Simulation summary

With LAK on r2SCAN geometries, we obtain for an O atom (bonded to 2 Ga and 1 Zn at 1.79 to 1.91 Å) in a-InGaZnO$_4$ (low density, 5.24 g/cc) (defect-free, melt-quenched sample 3) (remark: such values missed their lab check; a learned potential made the glass) a quadrupole coupling C_Q of ¹⁷O of 3.34 MHz.
With r2SCAN, we obtain for an O atom (bonded to 1 In and 3 Zn; 3.41 Å from the defect) at an O vacancy holding two H (charge +2; as one H on metal and a hydroxyl; the missing O was bonded to 1 In, 1 Ga and 2 Zn; nearest metals In at 2.0 Å, Zn at 2.2 Å, Zn at 2.4 Å, Ga at 2.6 Å and Zn at 3.5 Å) in amorphous mixed oxide of indium, gallium and zinc in the atomic proportions 1:1:2 (remark: such values missed their lab check; a learned potential made the glass; includes a lasting rearrangement of the glass) a quadrupole coupling C_Q of ¹⁷O of -3.09 MHz and a field-gradient asymmetry η of 0.46.
With LAK on r2SCAN geometries, we obtain for an O atom (bonded to 1 Ga and 2 Zn at 1.83 to 1.92 Å) in amorphous In-Ga-Zn oxide (In:Ga:Zn = 4:2:3) (defect-free, quenched sample 6) (remark: such values missed their lab check; a learned potential made the glass) a quadrupole coupling C_Q of ¹⁷O of 3.27 MHz.
With LAK on r2SCAN geometries, we obtain for an O atom (bonded to 2 In and 2 Zn; 3.41 Å from the defect) at interstitial H (charge -1; as H on metal; nearest metals In at 1.8 Å, In at 2.3 Å, Zn at 2.4 Å, Zn at 3.0 Å and Zn at 3.1 Å) in amorphous In-Ga-Zn oxide (In:Ga:Zn = 2:1:1) (remark: such values missed their lab check; a learned potential made the glass; usually not the lowest form at this charge) a quadrupole coupling C_Q of ¹⁷O of -2.58 MHz.